Simulation summary

According to HSE, La3NiSi3 in Imm2 has a calculated E_g of 0.00 eV. At the LDA level, Ga substituting for Si in Zn2GeSiAs4 in I-42m (1 in 4) (remark: doubtful: it includes the strain energy of another functional's geometry) shows a ΔE_sub of -0.24 eV. According to r²SCAN, ordered Mg0.25Cd0.75Se0.5Te0.5 in Cm has an electron effective mass of 0.12 m_e. At the r2SCAN+rVV10 level, a (1 1 0) slab of C2NNbTi2 in I4mm (13.0 Å film) shows an E_vac − E_F of 3.61 eV. According to r²SCAN, N2TeU2 in I4/mmm has a DOS near E_F (about ±0.2 eV) of 0.737 states/eV per atom, a spin polarisation near the Fermi level of 100 % and a maximum spin magnetic moment on a single atom of 1.594 μB. At the r²SCAN level, SrGaAlS4 in P4/nbm shows an electron effective mass of 0.40 m_e. According to BEEF-vdW, half-Heusler RhSbTi has a formation energy of -0.76 eV/atom. According to r2SCAN+SOC, a (1 0 0) slab of Cu3In in I4/mmm (3.8 Å film) (remark: doubtful) has a DOS near E_F (about ±0.2 eV) of 0.364 states/eV per atom. According to r2SCAN+SOC, a neutral V_Ga center (site 2 of 4) in Ga4N3P in R3m (32-atom cell, from the pure elements) has an E_f of 4.92 eV. At the r²SCAN level, a (0 0 1) slab of Cu2Te3Zr in C2/m (21.4 Å film) shows a γ_surf of 0.34 J m⁻². According to r²SCAN, Sb substituting for Mg in MgLa2MoO6 in C2/m (1 in 4) has a unit-cell edge length a of 9.886 angstrom, a unit-cell edge length b of 5.638 angstrom, a cell length c of 5.752 angstrom, an average distance from the impurity site to the 6 nearest atoms of 2.164 angstrom and a relative change in mean atomic volume of 3.630 %. According to HSE, an Ag_Mg center in MgO4S in Pmn2_1 (1 in 4) (remark: doubtful: this method may have relaxed the cell to another structure than the given one) has a calculated largest energy gap near the Fermi level of 4.449 eV and a calculated HOMO-LUMO gap of 2.209 eV. According to MACE-MPA-0 (machine-learned potential), Cd substituting for Co in Co3Si in P63/mmc (1 in 18) has a ΔE_sub of 2.18 eV. At the PET-OMat-S (machine-learned potential) level, BaGe2IrRu in I-4m2 shows a polycrystalline shear modulus in the Voigt-Reuss-Hill approximation of 47.46 GPa, a Young's modulus (Voigt–Reuss–Hill average) of 112.8 GPa, an elastic tensor component C11 of 154.8 GPa, an elastic tensor component C12 of 49.83 GPa, an elastic tensor component C13 of 28.77 GPa and an elastic tensor component C33 of 68.78 GPa. At the HSE12 level, a (1 1 0) slab of Ba5Bi2O2 in C2/m (10.3 Å film) (remark: doubtful: it includes the strain energy of another functional's geometry) shows a γ_surf of 0.37 J m⁻². At the r2SCAN+SOC level, a (1 1 0) slab of AuZr3 in P4/mmm (4.5 Å film) shows a DOS near E_F (about ±0.2 eV) of 1.188 states/eV per atom. At the HISS level, CMoTi in I4_1md shows a DOS near E_F (about ±0.4 eV) of 0.421 states/eV per atom. At the LDA level, a (111) thin film of FeGa6Y2 (about 15 Å thick (on the ordered crystal's own axes)) shows a net spin moment of 0.19 μ_B/atom. According to r2SCAN+D4, Ca5MgS6 in C2/m (remark: doubtful) has an electron effective mass of 0.43 m_e. According to r²SCAN, Au2PdPt3Zn2 in I4mm has a density of 16.61 g/cm3, a mean nearest-neighbour (NN) spacing of 2.673 angstrom, a unit-cell edge length a of 4.082 angstrom, a cell length c of 14.59 angstrom, a mean separation ⟨d⟩ between palladium and its 13 closest neighbors of 2.823 angstrom and a mean separation ⟨d⟩ between platinum and its 13 closest neighbors of 2.828 angstrom. According to r2SCAN+D3(BJ), a (0 1 0) slab of Ca6FO5 in C2/m (5.1 Å film) has a DOS near E_F (about ±0.2 eV) of 0.262 states/eV per atom. At the r²SCAN level, a (1 0 0) slab of CaPd2Zn2 in I4/mmm (6.1 Å film) shows a mean nearest-neighbour (NN) spacing of 2.602 angstrom, a geometric slab thickness excluding atomic radii of 4.460 angstrom and a minimum distance between any two atoms of 2.458 angstrom. At the r²SCAN level, a neutral C_i center in Rh3Ti4 in R-3 (28-atom cell) shows a DOS near E_F (about ±0.4 eV) of 0.924 states/eV per atom. At the GGA-PBEsol level, Ag4Si in P-421c shows an incompressibility of 101 GPa.